## KNaTeBr6 [P312]
EV93 results
remark: doubtful
reciprocal of the direction-averaged inverse hole effective mass: 4.075 m_0

## (010)-oriented LaYO4 surface [Cm], 7.9 Å slab
r2SCAN+D3(BJ) results
surface energy per unit area: 1.30 J m⁻²

## LaIrPtSi2 [P4/nmm]
PET-OMAD-S (machine-learned potential) results
formation energy from the elements: -1.14 eV/atom

## (100)-oriented Cd2HgSSe2 surface [I-4m2], 8.5 Å slab
HSE06 results
avg. NN distance r_NN: 2.554 Å
film thickness measured between the outermost atomic centers: 6.971 Å
smallest interatomic separation: 2.484 Å

## (110)-oriented Cs2Pd3S4 surface [Fmmm], 8.1 Å slab
r2SCAN results
surface energy per unit area: 0.85 J m⁻²

## ZrAgZnSn [Pmmm], Sn-site Ge, 1 in every 8 substituted
r2SCAN+rVV10 results
energy of substitution: -0.05 eV

## Co2PdPtNi5 [Cm]
rMS-RPBEl results
density of electronic states g(E) within roughly 0.4 eV on either side of the Fermi level: 0.979 states/eV per atom
spin polarization P close to the Fermi level: -66.14 %
maximum local spin moment: 1.996 Bohr magnetons

## (010)-oriented Ta5Mo3 surface [C2/m], 4.8 Å slab
HSE06 results
theoretical band gap: 0.00 eV

## La8Ge5Sb [I-4], neutral La-site vacancy (9-fold site), 28-atom simulation cell, with respect to the elemental phases
r2SCAN+SOC results
remark: doubtful: it includes the strain energy of another functional's geometry
E_form: 2.66 eV

## Zr2TiPd2Ni2As4 [P1]
HSE06 results
theoretical energy separation between the highest filled and lowest empty states: 0.000 eV

## Li2RhGa [F-43m], neutral Li vacancy (next to 4 Ga and 4 Li), 32-atom cell, from the pure elements
r2SCAN results
E_form: 1.07 eV

## (101)-oriented Mg5Y surface [P4/mmm], 13.3 Å slab
HISS results
workfunction: 3.52 eV

## AuAsTe4 [C2/m], neutral Au interstitial, cell size N_atoms = 36
PBEsol results
density of electronic states g(E) within roughly 0.4 eV on either side of the Fermi level: 0.500 states/eV per atom

## PtSi3P2 [P1], Si-site Sb (site 3 of 6), 1 in every 24 substituted
r2SCAN results
length of lattice vector a: 4.898 Å
unit cell dimension b: 5.536 Å
cell parameter along the c axis: 8.134 Å
⟨d⟩ from the doped site to its 4 NNs: 2.511 Å
ΔV/V (per-atom volumes): 1.517 %

## Cs2Cu2SSe [Amm2], (010) surface, 8.0 Å film
HSE06 results
VBM depth below vacuum: 3.46 eV

## HfTa2C2 [Immm]
r2SCAN+D3(BJ)+SOC results
formation energy from the elements: -0.82 eV/atom